First-principles data

Compound	Symmetry	Case	Theory	Result
BaIn2As2	P2/m	temperature: 600, carriers: electrons, doping: 19	DFT (r2SCAN)	mobility of electrons at 600 K by AMSET along the second-best axis 249 cm²/(V s); share of polar phonons in the pure crystal's scattering of electrons at 600 K 97 %; rate at which polar phonons scatter electrons in the pure crystal at 600 K 58.3 per ps; mobility with 10¹⁹ electrons per cm³ at 600 K by AMSET 141 cm²/(V s); conductivity with 10¹⁹ electrons per cm³ at 600 K by AMSET 226 S/cm; peak power factor with electrons at 600 K by AMSET along the best axis 8.9 μW/(cm K²)
In4LaCa3	R-3m, no. 166	-	DFT (r2SCAN)	resistivity at 300 K of a square wire 8 nm wide in r2SCAN, with any correction for spin-orbit coupling 58.8 μΩ cm; Drude lifetime of the electrons at 300 K in r2SCAN, with any correction for spin-orbit coupling 6.7 fs; phonon-limited resistivity at 77 K by Ziman's formula in r2SCAN, with any correction for spin-orbit coupling 8.36 μΩ cm; plasma energy in r2SCAN, with any correction for spin-orbit coupling 4.40 eV; rise of the phonon-limited resistivity with temperature at 300 K in r2SCAN, with any correction for spin-orbit coupling 0.341 % per K; ratio of the highest to the lowest resistivity by direction in r2SCAN, with any correction for spin-orbit coupling 1.15